Task: estimate the ωB97X-D3(BJ) result for gaseous Sb(CF3) (name: (trifluoromethyl)antimony).
Answer: d(Sb–C) 2.205 Å

Q: What does ωB97X-D3(BJ) give for gaseous Sb(vinyl)Cl2⁺ (doublet, cation of: dichloro(vinyl)antimony)?
A: The antimony–carbon distance (centre to ligand) is 2.105 Å, the antimony–chlorine distance (centre to ligand) is 2.253 Å, the angle subtended at Sb by C and Cl is 107 deg and the Cl–Sb–Cl angle is 106 deg.

Task: estimate the ωB97X-D3(BJ) result for gaseous SbMe2(SMe)⁺ (doublet, cation of: (methanethiolato)dimethylantimony).
Answer: antimony–carbon distance (centre to ligand) 2.107 Å, d(Sb–S) 2.324 Å, C–Sb–C angle 108 deg, min ∠C-Sb-S 103 deg and largest carbon–antimony–sulfur bond angle 108 deg

Task: estimate the ωB97X-D3(BJ) result for gaseous SbPhCl2 (name: dichloro(phenyl)antimony).
Answer: antimony–carbon distance (centre to ligand) 2.110 Å, antimony–chlorine distance (centre to ligand) 2.336 Å, angle subtended at Sb by C and Cl 96 deg and Cl–Sb–Cl angle 96 deg

Task: estimate the ωB97X-D3(BJ) result for gaseous SbEt3 (name: triethylantimony).
Answer: antimony–carbon distance (centre to ligand) 2.153 Å and C–Sb–C angle 96 deg

Task: estimate the PBE0-D3(BJ) result for gaseous SbMe2(OH).
Answer: d(Sb-C), centre to ligand 2.143 Å, d(Sb-O), centre to ligand 1.982 Å, intrinsic atomic orbital (IAO) charge of the central Sb atom 0.99 e and net Bader charge on the Sb center 1.34 e